Simulation summary

With r2SCAN+rVV10 shifted to the HSE06 gap, we obtain for trigonal ZrPaI6 (space group No. 162) a direct contribution to the absorption coefficient at 589 nm of 2.8 per μm.